Calculated properties

Ru3Rh2Pt (C2/m) by r2SCAN -> unscreened plasma energy of the conduction electrons 7.11 eV, smallest principal Drude plasma energy ħω_p 6.47 eV, position of the lowest plasmon resonance 9.43 eV, plasmonic FOM (−Re ε/Im ε) at 633 nm 0.91, solar-weighted absorptance of an optically thick sample 18 %, light transmittance τ_v of a 10 nm layer 9 %